{"compound": "ZrCa6S8", "space_group": "Fm-3m", "method": "DFT (r2SCAN)", "K_0 [GPa]": 55}
{"compound": "TiV5", "space_group": "C2/m", "system": "(010) surface", "method": "DFT (PBEsol)", "surface energy σ [J/m^2]": 2.49}
{"compound": "MgZn2-type Al2Hf", "method": "derived from VASP (r2SCAN) and from the RPA on formation and cohesion (on r2SCAN's orbitals)", "RPA–DFT formation energy discrepancy [eV atom⁻¹]": 0.086}
{"compound": "sodium silicide", "space_group": "C2/c", "method": "hybrid DFT (HSE06)", "theoretical E_g [eV]": 1.64}
{"compound": "NH4CaCl3", "space_group": "Pmc21", "method": "diffusion Monte Carlo on cohesion (with LDA's fixed nodes, against r2SCAN)", "ΔE_coh (DMC − DFT) [eV atom⁻¹]": 0.02}
{"compound": "HfTiRu2", "space_group": "Fm-3m", "method": "DFT (r2SCAN)", "total magnetic moment per atom [μ_B/atom]": 0.00}
{"compound": "BaGaBO3F2", "space_group": "P63/m", "method": "DFT (r2SCAN)", "K_0 [GPa]": 78}
{"compound": "Hf3Sr4O10", "space_group": "I4/mmm", "system": "(101) surface", "method": "DFT (r2SCAN)", "surface energy σ [J/m^2]": 1.15}
{"compound": "BeZnO2", "space_group": "I-42d", "method": "r2SCAN, harmonic", "lowest zone-centre optical mode frequency calculated with r2SCAN (negative if imaginary) [cm⁻¹]": 174, "ω_max(Γ) (r2SCAN, no LO-TO splitting) [cm⁻¹]": 722, "lowest cell-doubling phonon frequency (r2SCAN, negative if imaginary) [cm⁻¹]": 114, "r²SCAN minimum phonon frequency (negative if imaginary, otherwise set to 0) [cm⁻¹]": 0, "r²SCAN maximum phonon frequency ω_max [cm⁻¹]": 903, "mode-averaged phonon frequency ω_avg from the r2SCAN meta-GGA [cm⁻¹]": 464}
{"compound": "MgAg2GeO4", "space_group": "Pc", "method": "DFT (r2SCAN)", "density ρ [g/cm3]": 5.67, "energy above the convex hull of competing phases [meV atom⁻¹]": 39, "cohesive energy [eV atom⁻¹]": 4.32}
{"compound": "Ba3Sr2Cl10", "space_group": "R-3m", "method": "DD-RSH-CAM with spin-orbit coupling", "theoretical difference between the lowest direct and fundamental band gaps (E_dir − E_g) in DD-RSH-CAM [eV]": 0.19}
{"compound": "CaPb2Sb2", "space_group": "R-3m", "method": "DFT (r2SCAN)", "density ρ [g/cm3]": 6.89, "energy above the convex hull of competing phases [meV atom⁻¹]": -50, "cohesive energy [eV atom⁻¹]": 3.08, "electronic DOS g(E_F) [per eV per atom]": 0.04}
{"compound": "Mg2MnF6", "space_group": "P42/mnm", "method": "r2SCAN+U", "remark": "the magnetic order is undecided", "total magnetic moment per atom [μ_B/atom]": 0.56}
{"compound": "CuSc2Si3", "space_group": "Fmmm", "system": "(111) surface", "method": "DFT (r2SCAN)", "surface energy σ [J/m^2]": 1.17}
{"compound": "CaCu3Ti4O12", "space_group": "Im-3", "method": "hybrid DFT (HSE06)", "formation enthalpy [eV atom⁻¹]": -2.47}
{"compound": "Pt2MnSc", "space_group": "P4/mmm", "method": "DFT (r2SCAN)", "maximum local moment m_max [Bohr magnetons]": 4.01, "spontaneous magnetization [T]": 0.00, "abs((N_↑ − N_↓)/(N_↑ + N_↓)) at E_F [%]": 0.00, "ferromagnetic stabilization energy relative to the lowest competing magnetic order [meV per magnetic atom]": -91}
{"compound": "Li4Ni3Mn3O12", "space_group": "P-1", "method": "r2SCAN+U", "remark": "the magnetic order is undecided", "total magnetic moment per atom [μ_B/atom]": 0.41}
{"compound": "SnBaS3", "space_group": "Pnma", "method": "HSE06+D3", "theoretical E_g [eV]": 1.73}
{"compound": "Mg2O5S", "space_group": "C2/m", "method": "hybrid DFT (HSE06)", "theoretical minimum direct band gap [eV]": 6.51}
{"compound": "IrNiSi", "space_group": "Pnma", "method": "DFT (PBEsol)", "rigidity modulus [GPa]": 80, "Young's modulus [GPa]": 218}
{"compound": "AlInCu2S4", "space_group": "I-4", "method": "hybrid DFT (HSE06)", "theoretical minimum direct band gap [eV]": 2.07, "theoretical SOC-corrected band gap [eV]": 2.05}
{"compound": "Ga2Ca5Sb6", "space_group": "Pbam", "method": "r2SCAN+rVV10", "density ρ [g/cm3]": 4.76, "energy above the convex hull of competing phases [meV atom⁻¹]": -14, "cohesive energy [eV atom⁻¹]": 3.53, "experiment": "density 4.7 g/cm³ (orthorhombic, from X-ray cell)"}
{"compound": "KClO2", "space_group": "Cmcm", "system": "(101) surface", "method": "DFT (r2SCAN)", "remark": "perhaps lowered by a distortion", "surface energy σ [J/m^2]": 0.04}
{"compound": "tin sesquioxide", "space_group": "R-3", "method": "r2SCAN+rVV10", "formation enthalpy [eV atom⁻¹]": -1.67}